Calculated properties

Formula; Space group; Case; Theory; Remark; Result
Cs4IrRhBr10; I4/mmm; -; DFT-PBEsol; -; magnetization M 0.07 μ_B/atom
BaIn₆Ir₄ (100); I4̄2m; film thickness 10.5 Å; r²SCAN+SOC; doubtful: it includes the strain energy of another functional's geometry; surface energy γ 1.35 J m⁻²
Fe₃GaSn₂; P6/mmm; neutral vacant Sn site (Vac_{Sn}), 36-atom supercell; DFT-PBEsol; -; "total spin moment ms of the cell 0.000 μ_B; largest on-site spin moment 1.950 μ_B"
Al₃As₂Ga₂N₃; C2; -; PET-OMat-S+D3(BJ) (machine-learned potential); -; "polycrystalline longitudinal sound velocity 6.806 km/s; isotropic aggregate VS 3.938 km/s; θD from elastic constants 530.6 K"
Nb3Te; Pm-3n; -; rev-vdW-DF2; -; DOS within ~0.4 eV of EF 0.539 states/eV per atom
O₆SnSr₂Ti; Fm3̄m; -; DFT-PBEsol; -; maximum zone-centre phonon frequency ω_max of the modelled cell 820.4 cm^-1
NbS₈Sn₃; P3m1; Sb-for-S substitution (Sb_{S}) (site 3 of 8), site fraction 1/24; PET-MAD-S 1.6 (machine-learned potential); doubtful: it includes the strain energy of another functional's geometry; substitution energy E_sub 2.35 eV
Sr2Cu6As5; I4/mmm; -; PET-OMat-S (machine-learned potential); -; cell volume per atom 18.3 A^3/atom
SrMg2Pt; R3m; -; DFT-PBEsol; -; θD from elastic constants 195.7 K
MoP₂; Cmc2₁; -; DFT-HSE06; -; DOS within ~0.4 eV of EF 0.121 states/eV per atom
CrKLiO₄ (100); I4̄; film thickness 5.5 Å; DFT-r2SCAN; -; ionisation energy 5.97 eV
Y2PdGa; Fm-3m; (110) surface, 7.4 Å film; DFT-HSE06; -; work function 3.55 eV
BrCl₂RbSr; P4/mbm; -; sX-LDA; -; "calculated minimum direct band gap 5.363 eV; hole effective mass mh* harmonically averaged over directions 2.046 m₀"
ordered Ca₂Mg₀.₅Cd₀.₅PAs; Cm; -; DFT-PBEsol; -; B0 51 GPa
Hf₄NO (110); P2₁/c; film thickness 9.3 Å; mBEEF; -; DOS within ~0.2 eV of EF 0.676 states/eV per atom
Pd2Au8Al; P-1; neutral Au vacancy (site 1 of 4), 33-atom cell, from the pure elements; PET-OMAD-S (machine-learned potential); -; formation enthalpy 0.86 eV